First-principles data

davidlloydite (Zn3(AsO4)2·4H2O) was studied in GW (G₀W₀@r2SCAN), where its calculated minimum vertical gap between the valence and conduction bands equals 6.49 eV, its quasiparticle weight at the valence band maximum equals 0.78, its quasi-particle pole strength at the conduction band bottom equals 0.85, its calculated E_gap with SO coupling equals 6.35 eV and its calculated minimum direct band gap with spin-orbit coupling equals 6.49 eV.

C10H24CoN2O16S2 (P-1, no. 2) was studied in HSE06, where its calculated minimum vertical gap between the valence and conduction bands equals 4.33 eV.